Calculations on a recoiling Al atom in AlAs (F-43m) (bonded to 4 As, 144-atom cell at 0 K, kicked about 3° off [-1-1-1], 68° from pointing at a bonded neighbour, on a line that passes 2.1 Å from the As atom 4.2 Å ahead, one trajectory after a recoil of 9.09 eV) with r2SCAN molecular dynamics yield a time of maximum E_pot of 142.4 fs, a displacement of the primary knock-on atom from its lattice site at maximum potential energy of 5.06 angstrom, a shortest Al-Al interatomic distance in the supercell during the trajectory of 2.51 angstrom, a closest approach between any aluminum atom and any arsenic atom in the cell of 2.18 angstrom and a shortest As-As interatomic distance in the supercell during the trajectory of 3.40 angstrom.
Calculations on a recoiling Se atom in WSe2 (2H polytype, bonded to 3 W, 150-atom cell at 0 K, at r2SCAN+rVV10's lattice, kicked about 3° off the line of one of its bonds, away from that neighbour, 98° from pointing at a bonded neighbour, 133° from the c axis, on a line that passes 2.3 Å from the Se atom 3.0 Å ahead, one trajectory after a recoil of 10.9 eV) with r2SCAN molecular dynamics yield a time of maximum E_pot of 95.5 fs, a displacement of the primary knock-on atom from its lattice site at maximum potential energy of 2.98 angstrom, a shortest Se-Se interatomic distance in the supercell during the trajectory of 2.12 angstrom, a closest approach between any selenium atom and any tungsten atom in the cell of 2.31 angstrom and a shortest W-W interatomic distance in the supercell during the trajectory of 2.97 angstrom.
With r2SCAN molecular dynamics, we obtain for the F PKA in AlF3 (α-AlF3 lattice, atom bound to 2 Al, 176-atom simulation cell, 0 K, knock-on along [-0.58 -0.37 0.94 1], 82° from the nearest bond direction, trajectory line passing 0.9 Å from the F atom 2.8 Å in front, single simulation with 18.8 eV given to the recoil) a time of maximum E_pot of 59.3 fs, a displacement of the primary knock-on atom from its lattice site at maximum potential energy of 2.90 angstrom, a shortest Al-Al interatomic distance in the supercell during the trajectory of 3.05 angstrom, a closest approach between any aluminum atom and any fluorine atom in the cell of 1.53 angstrom and a shortest F-F interatomic distance in the supercell during the trajectory of 1.50 angstrom.
With r2SCAN molecular dynamics, we obtain for the Ga PKA in GaP (No. 216) (11.9 eV transferred to an atom coordinated to 4 P, single event, 144 atoms per cell, 0 K, initial momentum along [0.34 0.92 -1], 49° off the direction to a bonded atom, Ga lying 3.7 Å downrange at a lateral offset of 1.0 Å) a time of maximum E_pot of 193.7 fs, a displacement of the primary knock-on atom from its lattice site at maximum potential energy of 3.77 angstrom, a shortest Ga-Ga interatomic distance in the supercell during the trajectory of 2.18 angstrom, a closest approach between any gallium atom and any phosphorus atom in the cell of 2.01 angstrom and a shortest P-P interatomic distance in the supercell during the trajectory of 3.20 angstrom.
With r2SCAN molecular dynamics, we obtain for the As PKA in ordered In0.5Ga0.5As (CuAu-ordered ZB, first shell 2 Ga and 2 In, 144 atoms per supercell, 0 K, recoil direction [-1 0.25 0.08], 41° off the closest bond, b = 1.6 Å from the Ga atom 1.9 Å downstream, single run, ER = 17.2 eV) a time of maximum E_pot of 211.5 fs, a displacement of the primary knock-on atom from its lattice site at maximum potential energy of 4.63 angstrom, a shortest As-As interatomic distance in the supercell during the trajectory of 2.09 angstrom, a closest approach between any arsenic atom and any gallium atom in the cell of 1.90 angstrom, a closest approach between any arsenic atom and any indium atom in the cell of 2.07 angstrom and a shortest Ga-Ga interatomic distance in the supercell during the trajectory of 2.86 angstrom.
Calculations on the S PKA in WS2 (2H, 3-fold W-coordinated PKA, 150 atoms, T = 0 K, r2SCAN+rVV10 lattice constants, PKA direction [0.8 -1 0.2 -0.14] at 60° to a bond, impact parameter 1.4 Å on the S atom 2.8 Å ahead, one run, E_PKA = 14.3 eV) with r2SCAN molecular dynamics yield a time of maximum E_pot of 105.3 fs, a displacement of the primary knock-on atom from its lattice site at maximum potential energy of 4.22 angstrom, a shortest S-S interatomic distance in the supercell during the trajectory of 1.75 angstrom, a closest approach between any sulfur atom and any tungsten atom in the cell of 2.04 angstrom and a shortest W-W interatomic distance in the supercell during the trajectory of 2.86 angstrom.
With r2SCAN molecular dynamics, we obtain for the N PKA in BN (No. 216) (29.7 eV transferred to an atom coordinated to 4 B, single event, 184 atoms per cell, 0 K, initial momentum along [0.17 -1 0.01], 48° off the direction to a bonded atom, N lying 3.6 Å downrange at a lateral offset of 0.6 Å) a time of maximum E_pot of 26.2 fs, a displacement of the primary knock-on atom from its lattice site at maximum potential energy of 2.34 angstrom, a shortest B-B interatomic distance in the supercell during the trajectory of 2.16 angstrom, a closest approach between any boron atom and any nitrogen atom in the cell of 1.22 angstrom and a shortest N-N interatomic distance in the supercell during the trajectory of 1.20 angstrom.